Computed values

Formula, Space group, System, Theory, Remark, Result
the reaction CoCp(CO)2* → Co(cyclo[CCHCHCHCH])(CO)2* + H* on Co/Si-terminated CoSi(100) precovered with 1.9 (Cp) per nm², -, 1.56 nm² cell, harmonic transition-state theory on optB88-vdW//rev-vdW-DF2, "the same calculation in rev-vdW-DF2 missed its lab check on clean surfaces' barriers; an adsorbed state may be short-lived; may be too fast, as any rise to the separated fragments isn't counted", "200 °C forward rate constant, log10(k/s⁻¹) 10.7; 300 °C forward rate constant, log10(k/s⁻¹) 11.2; 400 °C forward rate constant, log10(k/s⁻¹) 11.5"
clean hexagonal La2O3(0001), -, "Si atom (bonded to N and 3 C; one of 2 alike) of intact adsorbed SiMe3(NHSiMe3), coverage 0.83 per nm²", r2SCAN+rVV10, -, d(Si–N) 1.76 Å; length of the shortest silicon–carbon bond 1.86 Å; max. Si-C bond distance 1.87 Å; vertical distance above the highest heavy atom of the adsorbate-free surface 3.5 Å
"GaN (wurtzite), Be content 25% and Si content 25% of cation sites", -, "stress-free, one quasi-random Ga24Be12Si12N48 cell, lowest unconstrained path found for polarization reversal in 48 formula units", HSE06 on r2SCAN+rVV10 geometries, -, calculated energy gap (at the transition state) 3.90 eV
amorphous oxide of In and Zn in the atomic ratio 1:3, -, "Zn atom (bonded to 4 O; 2.12 Å from the defect) at an O vacancy (charge 0; the missing O was bonded to 4 Zn; nearest metals Zn at 1.6 Å, Zn at 1.8 Å, Zn at 1.9 Å, Zn at 2.1 Å and Zn at 3.5 Å)", DFT-r2SCAN, not checked against measurements; a learned potential made the glass; with the core hole its sign may differ, "initial-state Zn 1s core-level binding energy shift relative to the Zn average in the defect-free film 0.49 eV; Zn 1s binding energy shift without final-state effects, relative to the same atom in the absence of the defect 0.66 eV"
monoclinic ZrO2, P21/c, "Ba on Zr's site, net spin 0 μB at charge 0 and 1 μB at charge -1", HISS, one charge is never the lowest (negative U); this method missed its lab check, charge-state transition level (0/-1) referenced to the VBM 2.35 eV; charge-state transition level (0/-1) under the CBM 3.79 eV
amorphous MgSiO3, -, "reaction Si-O + HBr → Si-Br + H-O of one molecule with one Si-O bond, at one 1.64 Å bond picked for a low transition state, with the attacked Si bonded to 4 O, and the leaving O to 2 Si and 1 Mg at angles of 124° and 130° to the bond", r2SCAN+rVV10, a learned potential made the glass; other bonds change too, ZPE correction to the energy of the reactant complex (relative to the isolated molecule and pristine glass) 0.08 eV; reaction-energy zero-point correction ΔZPE (free gas and pristine glass as reference) 0.15 eV
GaN (0001) face bearing NH3 on one in four first-layer Ga atoms and NH2 on all the others, -, "etch step *Ga + *NH2 + HBr(g) → *Ga-Br + NH3(g) (HBr turning NH2 into NH3), 1.05 nm² cell", ωB97M-V//r2SCAN+rVV10, not checked against measurements; a higher saddle may lie on the way; the polar slab has an unscreened field; the saddle covers only a later part of the step; the saddle may be that of another motion, activation barrier relative to the initial state 1.18 eV; transition-state energy vs. reactants at infinite separation 0.22 eV
"bare Au(100) following iodine adsorption, 8.9 × 10¹⁴ cm⁻² I added", -, 1.34 nm² cell, r2SCAN+rVV10, "a rebuilt layer, which a real surface needn't reach; this method missed its lab check on level shifts", WF 5.98 eV; ΔΦ relative to the unmodified surface 0.86 eV